[Ga(C₃H₄N₂)(H₂O)₅]³⁺(aq) ⇌ [Ga(C₃H₄N₂)(OH)(H₂O)₄]²⁺(aq) + H⁺(aq), ligand, in any protonation state: pyrazole; PBE0-D3(BJ)/SMD//B3LYP-D4 with no outer waters and a literature proton hydration energy (remark: the same calculation in ωB97M-V/SMD missed its lab check; the method's mean absolute error on like measurements is 4.1 log units); pKa at 25 °C: -1.9
dissociation of [WO₂(OH)(H₂O)₃]⁺ into [WO₂(OH)₂(H₂O)₂] and H⁺ in aqueous solution; ωB97M-V/SMD//B3LYP-D4 with 12 explicit outer waters (remark: this method missed its lab check; the method's mean absolute error on like measurements is 1.6 log units); pKa at 25 °C: 1.5; standard Gibbs energy of reaction at 25 °C: 8.5 kJ/mol
dissociation of [Co(OH)₂(H₂O)₄]⁺ into [Co(OH)₃(H₂O)₃] and H⁺ in aqueous solution; ωB97M-V/C-PCM//B3LYP-D4 with no outer waters and a literature proton hydration energy (remark: the same calculation in ωB97M-V/SMD missed its lab check); pKa at 25 °C: 4.4
[Fe(C₃H₄N₂)(H₂O)₅]³⁺(aq) ⇌ [Fe(C₃H₄N₂)(OH)(H₂O)₄]²⁺(aq) + H⁺(aq), ligand, in any protonation state: imidazole; ωB97M-V/SMD//B3LYP-D4 with 12 explicit outer waters (remark: this method missed its lab check; the method's mean absolute error on like measurements is 1.6 log units; a structure keeps a stray imaginary mode); pKa at 25 °C: 1.2; standard Gibbs energy of reaction at 25 °C: 6.9 kJ/mol